compound	space group	system	functional	remark	result
Ni2CuSn4	No. 166	-1% biaxial strain in the (0001) plane	r2SCAN meta-GGA	-	DOS within ~0.2 eV of E_F 0.327 states/eV per atom; E_strain 2.128 meV atom⁻¹; direction-averaged in-plane stress σ_ip (positive for tension) -1.784 GPa
Ti3Pt12Cu	No. 123	-	DFT (PBEsol)	-	compression modulus 263 GPa
HfTaSi2C4	No. 156	-	r2SCAN meta-GGA	-	ΔE_f -0.2 eV/atom
SnZn4Se5	No. 139	at 15 GPa	PET-MAD-S 1.6 (machine-learned potential)	-	atomic volume 18 A^3/atom
BaCrS2	P4/nmm	-	mBEEF	-	net magnetic moment μ 1.0 μ_B/atom
CSe2	P-3m1	-	RPA@r²SCAN	-	relative energy E_rel (reference: Cmce structure) 821.4 meV atom⁻¹
Rh3CoCu6Al2	Cm	-	HSE06 hybrid DFT	-	DOS within ~0.4 eV of E_F 0.246 states/eV per atom; spin polarization near E_F -7.19 %; largest single-site spin moment (m_max) 2.497 μ_B
In3Au2Sb3P2	C2/m	-	MGGAC	-	DOS within ~0.2 eV of E_F 0.401 states/eV per atom
Cs2NaLaF6	I4/m	on the lattice of Rb2NaLaF6	DD-PBE0	-	theoretical E_g^dir 11.94 eV
Be8HfSc3	Fmmm	-	r²SCAN+SOC	-	ΔE_f -0.1 eV/atom
BaAu3Ni2	No. 191	-	r2SCAN meta-GGA	without LO-TO splitting	highest-frequency Γ mode without LO–TO splitting 227 cm^-1
Nb3Co3Ge2Si	No. 189	-	PET-OMat-S (machine-learned potential)	-	atomic volume 14 A^3/atom
MgHg4Zn3Se8	No. 156	-	HSE06 hybrid DFT	-	theoretical electronic band gap 0.8 eV
Nb3WCo2Si4	No. 5	-	r2SCAN meta-GGA	-	compression modulus 236 GPa
Al4NbGa3	No. 139	-	PET-OMat-S (machine-learned potential)	-	atomic volume 17 A^3/atom
Ga5Al3Sb5As3	Pm	-	PBEsol+D3	doubtful: it includes the strain energy of another functional's geometry	ΔE_f -0.1 eV/atom
Lu2C3N6	No. 12	-	optB86b-vdW	-	theoretical E_g^dir 2.691 eV
Ti2MnIr2PdAl2	No. 115	-	DFT-LDA	-	DOS within ~0.2 eV of E_F 0.332 states/eV per atom
RbCrVCl6	No. 163	+1% biaxial strain in the (0001) plane	DFT (PBEsol)	-	net magnetic moment μ 0.7 μ_B/atom
Co4Pt5Cu	No. 123	+2% biaxial strain in the (001) plane	HSE06 hybrid DFT	-	theoretical electronic band gap 0.0 eV
Bi2RuScO6	No. 123	-	PBEsol+DMFT	-	largest long-lived d-shell local moment in the paramagnetic state 0.704 μ_B; largest instantaneous d-electron local moment 1.464 μ_B; quasiparticle mass enhancement 1.892
Ag2LaYS4	I-4m2	-	DFT (PBEsol)	-	theoretical electronic band gap 0.4 eV
indium bismuthide (InBi)	No. 123	-	r2SCAN meta-GGA	-	theoretical electronic band gap 0.0 eV
Sn2GeSi5	No. 44	-	r2SCAN meta-GGA	-	ΔE_f 0.1 eV/atom